DFT results

crystal  symmetry  functional  remark  total magnetic moment per atom [μ_B/atom]
K3Nd4InTe8  R-3m  r2SCAN+rVV10  4f moments left out  0.00
HfBaTe3  Pnma, no. 62  r2SCAN+rVV10  -  0.00
Cu3Pd2  I4/mmm, no. 139  r²SCAN  -  0.00
ZnCuLaAs2  P3m1, no. 156  r²SCAN  -  0.00
AlYCa3GeTe2O14  C2/m, no. 12  HSE  -  0.00
AsSe  I4/mmm  rev-vdW-DF2  -  0.00
Ni8MgCa3O16  Pm, no. 6  r²SCAN  -  0.29
PtGaO2  P63/mmc  r²SCAN  -  0.00
Li2VO3  Cc  r2SCAN+U  -  0.17
Cs2CuAuO2  P42/mnm  r2SCAN+U  -  0.00
AuLaO2  R-3m, no. 166  r²SCAN  -  0.00
Ti2GeO6  Pbcn, no. 60  r²SCAN  -  0.00
CrAlP  I4mm  r2SCAN+rVV10  -  0.00
Zn5Cu5Li2  P3m1, no. 156  r²SCAN  -  0.00
Os2BaP2  I4/mmm, no. 139  r²SCAN  -  0.00
BiPbBa2O6  R-3, no. 148  r2SCAN+rVV10  -  0.00
Mg7TiNbO6N3  P3m1  r²SCAN  -  0.00
MoAu2O4  C222, no. 21  r2SCAN+rVV10  -  0.00
RuTiTe  F-43m, no. 216  r²SCAN  -  0.00
Li2Ge2TeSe2  R-3m, no. 166  r2SCAN+rVV10  -  0.00
CrIr2V3O12  Cmm2  r2SCAN+U  the magnetic order is undecided  0.00
Sn3Ir2Rh  Pmc21, no. 26  r²SCAN  -  0.00
CaPdO3  Cmcm  r²SCAN  -  0.00
full-Heusler SnPt2Sc  -  r²SCAN  -  0.00